DFT results

Crystal, Case, Theory, Remark, Molecular desorption activation energy from the local Arrhenius slope at 250 °C [eV], log10(k_des/s⁻¹) for molecular desorption at 150 °C, log10(k_des/s⁻¹) for molecular desorption at 250 °C, log10(k_des/s⁻¹) for molecular desorption at 350 °C
"hydroxylated m-HfO2(-111) (2.3 terminal OH/nm², 2.3 bridging OH/nm²)", "HfCl4 adsorbed on a full inhibitor layer of butanethiol (bound by BuSH + OH* → C4H9S* + H2O; 3.8 per nm²), supercell area of 1.31 nm²", transition-state theory on rev-vdW-DF2//r²SCAN+rVV10, not checked against measurements; it binds more strongly between the inhibitors; rates may be too high at low temperature; with estimated vibrations, 0.73, 9.7, 11.4, 12.5